Calculated properties

HSE06 hybrid DFT run on HfO2 in Pca21, orthorhombic, Ti–Mg complex (Ti_Hf–Mg_Hf), charge -1, spin 1/2, about C1 symmetry, nucleus: O with 2 Hf at 2.00 to 2.08 Å and 1 Mg at 2.14 Å, 2.66 Å from the atom with the most spin (remark: this charge is never the stable one; the electron may be partly the host's own) finished: Fermi contact hyperfine coupling a_iso of ¹⁷O = -7.07 MHz, anisotropic ¹⁷O hyperfine coupling constant b (A∥ = a + 2b) = -7.01 MHz, oxygen-17 quadrupole coupling constant (QCC) = -1.19 MHz, electric field gradient asymmetry parameter = 0.55, ∫(ρ↑ − ρ↓) dV over the atom's Voronoi cell = 0.039 electrons, local s-channel spin population (PAW-sphere projection) = 0.001 electrons